Calculated properties

Calculations on Au on Si's site next to interstitial F in diamond cubic Si [Fd-3m] (net spin 1 μB at charge +1 and 2 μB at charge 0) with r2SCAN (remark: it has rearranged away from the named sites; the spin is unsure; such energies were too low in their lab check) yield a vertical emission energy if radiative (electron capture at charge +1) of 0.50 eV, a vertical photoionization energy (electron release from charge 0) of 0.63 eV, a vertical emission energy if radiative (hole capture at charge 0) of 0.14 eV and a vertical photoionization energy (hole release from charge +1) of 0.28 eV. Calculations on C on O's site next to interstitial H in monoclinic HfO2 [P21/c] (on the O site with 4 Hf neighbours at a mean 2.20 Å, net spin 1 μB at charge -2 and 0 μB at charge -3) with HISS (remark: one charge is never the lowest (negative U); the pair isn't bound at some charges; such values missed their lab check) yield a vertical emission energy if radiative (electron capture at charge -2) of 1.66 eV and a vertical photoionization energy (electron release from charge -3) of 3.75 eV. With HSE06, we obtain for a Na-on-Ga substitution in GaN (net spin 3 μB at charge +1 and 2 μB at charge 0) (remark: the spin is unsure; such energies were too low in their lab check) a vertical emission energy if radiative (electron capture at charge +1) of 2.34 eV, a vertical photoionization energy (electron release from charge 0) of 3.19 eV and a vertical photoionization energy (hole release from charge +1) of 0.88 eV. Calculations on a Mn-on-Si substitution in 4H-SiC [P6₃mc] (on the hexagonal site of Si, net spin 2 μB at charge +1 and 3 μB at charge 0) with HSE06 (remark: such energies were too low in their lab check) yield a vertical emission energy if radiative (electron capture at charge +1) of 1.70 eV, a vertical photoionization energy (electron release from charge 0) of 2.46 eV, a vertical emission energy if radiative (hole capture at charge 0) of 0.68 eV and a vertical photoionization energy (hole release from charge +1) of 1.44 eV. Calculations on Ti in an interstitial position in β-Si₃N₄ (net spin 2 μB at charge +2 and 3 μB at charge +1) with HSE06 (remark: such energies were too low in their lab check) yield a vertical emission energy if radiative (electron capture at charge +2) of 2.49 eV, a vertical photoionization energy (electron release from charge +1) of 3.51 eV, a vertical emission energy if radiative (hole capture at charge +1) of 2.26 eV and a vertical photoionization energy (hole release from charge +2) of 3.27 eV. With r2SCAN, we obtain for Au in an interstitial position in α-Al₂O₃ [R3̄c] (net spin 1 μB at charge +2 and 0 μB at charge +1) (remark: the same atoms are lower as another defect; it has rearranged away from the named sites; such energies were too low in their lab check) a vertical emission energy if radiative (electron capture at charge +2) of 3.39 eV, a vertical photoionization energy (electron release from charge +1) of 6.17 eV, a vertical emission energy if radiative (hole capture at charge +1) of 0.98 eV and a vertical photoionization energy (hole release from charge +2) of 3.76 eV. Calculations on an O monovacancy in β-Ga₂O₃ (on the O site with 3 Ga neighbours at a mean 1.91 Å, net spin 1 μB at charge +1 and 0 μB at charge 0, in a metastable form at charge 0) with HISS (remark: one charge is never the lowest (negative U); such values missed their lab check) yield a vertical emission energy if radiative (electron capture at charge +1) of 0.45 eV and a vertical photoionization energy (electron release from charge 0) of 3.34 eV.